When CdBH5 (space group C2/c) (-1% biaxial strain in the (001) plane) is calculated with HSE, the calculated smallest direct gap is 3.635 eV and the hole mass (harmonic mean over directions) is 0.996 m_e.
When SnPtSSe3 (space group P3m1) (+0.75% shear deformation between [0001] and [11-20]) is calculated with r²SCAN+D3(BJ), the energy relative to the unstrained cell is 0.049 meV/atom and the shear stress is 0.091 GPa.
When Rb2Ga2As2O (space group C2/m) is calculated with TASK, the calculated smallest direct gap is 2.005 eV.
We ran r²SCAN on tetragonal W5Si3 (biaxially strained by +0.8% in the (110) plane) and found that its lattice constant a is 9.635 Å, its lattice constant c is 4.974 Å, its density is 14.43 g/cm³, its mean distance to the nearest neighbour is 2.520 Å, its shortest distance from W to its first shell of neighbours is 2.486 Å and its longest distance from W to its first shell of neighbours is 3.236 Å. Experimentally, unstrained W5Si3 (I4/mcm) has a density of 14.4 g/cm³ (298 K). Experimentally, unstrained W5Si3 (tetragonal, I4/mcm) has a = 9.56 Å.
When In7NAs6 (space group R3m) (under biaxial strain of +1.6% in the (0001) plane, other dimensions fixed) is calculated with GGA-PBEsol, the energy relative to the unstrained cell is 5.365 meV/atom and the mean in-plane stress, positive in tension is 2.058 GPa.
We ran CHGNet 0.3.0 (machine-learned potential) on hexagonal ZnTe (space group P63mc) (biaxially strained by -2.4% in the (10-10) plane) and found that its energy relative to the unstrained cell is 4.160 meV/atom and its mean in-plane stress, positive in tension is -0.862 GPa.
We ran GGA-PBEsol on Cu4Ag2PdIn3Sn2 (space group Pm) (+2% uniaxial strain parallel to [001]) (remark: doubtful) and found that its energy relative to the unstrained cell is 0.807 meV/atom.
When Mn2CrGeS6 (space group R3) (+1.5% uniaxial strain along [0001]) is calculated with HSE, the density of states within about 0.2 eV of the Fermi level is 0.154 states/eV per atom, the spin polarisation near the Fermi level is 45.34 % and the largest spin moment on one atom is 3.826 μB.
We ran r²SCAN on SrMnIn3 (space group Pm-3m) (uniaxial [001] strain of +2%, laterally clamped) and found that its largest spin moment on one atom is 3.253 μB, its energy relative to the unstrained cell is 3.993 meV/atom and its uniaxial stress, positive in tension is 2.265 GPa.
We ran GGA-PBEsol on ordered ZnS0.5Se0.5 (space group P-4m2) and found that its lowest optical phonon at the zone centre (negative if imaginary) is 69.46 cm⁻¹, its mean electronic relative permittivity is 6.722 and its long-wavelength refractive index (mean over directions) is 2.593.
We ran rigid-ion Morse (force field) on BaAl2ZrO6 (space group P21/c) and found that its volume is 13.3 Å³/atom.
We ran GGA-PBEsol on ScCoC (space group P42/mmc) (spins alternating (001) planes) (remark: doubtful) and found that its net magnetic moment is 0.00 μB/atom.
We ran r²SCAN on Ag6AsPO8 (space group R3) (under biaxial strain of -4.5% in the (10-10) plane, other dimensions fixed) and found that its hole mass (harmonic mean over directions) is 2.099 m_e and its mean in-plane stress, positive in tension is -8.730 GPa.
We ran HSE on Sr2YBiO2Te3 (space group Cm) (biaxially strained by +1.2% in the (001) plane) and found that its volume is 28.5 Å³/atom.
When Hf4Ir2Co (space group R-3m) is calculated with PET-OMat-S (machine-learned potential), the elastic constant C44 is 53.18 GPa, the Poisson's ratio (Hill average) is 0.361, the longitudinal speed of sound in a polycrystal is 3.974 km/s, the transverse speed of sound in a polycrystal is 1.852 km/s and the elastic Debye temperature is 233.2 K.
When NiAs-type BaO (space group P63/mmc) is calculated with GGA-PBEsol, the onset of strong absorption (10 per μm) is 3.696 eV, the reflectance at 589 nm is 16.11 %, the refractive index at 589 nm is 2.341, the extinction coefficient at 589 nm is 0.000, the refractive index at 193 nm is 2.445 and the extinction coefficient at 193 nm is 1.294. When BaO (cubic, Fm-3m) is measured, the refractive index is 1.9841 (single crystal, at 589 nm, 298 K).
When Rb2PbF2I4 (space group I4/mmm) (cell parameters taken from Cs2PbF2I4) is calculated with r²SCAN, the mean electron effective mass is 0.45 m_e.
We ran TM on TlInSn2Bi2 (space group Pm) (remark: doubtful) and found that its density of states within about 0.4 eV of the Fermi level is 0.487 states/eV per atom.
When MnNiGa4 (space group P4/mmm) (on the lattice of MnNiSi4) is calculated with BEEF-vdW, the density of states within about 0.2 eV of the Fermi level is 0.404 states/eV per atom, the spin polarisation near the Fermi level is -12.64 % and the largest spin moment on one atom is 1.922 μB.
When Ta2Co8NiGa (space group P3m1) is calculated with GGA-PBEsol, the volume is 11.6 Å³/atom.
We ran SevenNet-l3i5 (machine-learned potential) on Mg2NiGaO6 (space group R3) and found that its elastic constant C44 is 40.78 GPa, its Poisson's ratio (Hill average) is 0.368, its longitudinal speed of sound in a polycrystal is 6.866 km/s, its transverse speed of sound in a polycrystal is 3.136 km/s and its elastic Debye temperature is 491.5 K.
When Zr3Au (space group P4/mmm) is calculated with LDA, the density of states within about 0.2 eV of the Fermi level is 0.780 states/eV per atom and the mean Fermi velocity is 2.943 10⁵ m/s.
When HfZr2Pd4As4 (space group Pm) is calculated with BLYP (remark: doubtful: the average over energy may be far from the value at the Fermi level itself, and can even change the other way), the density of states within about 0.4 eV of the Fermi level is 0.239 states/eV per atom.
We ran GGA-PBEsol on Ti2Co4AlIr (space group P4/mmm) and found that its formation energy is -0.50 eV/atom.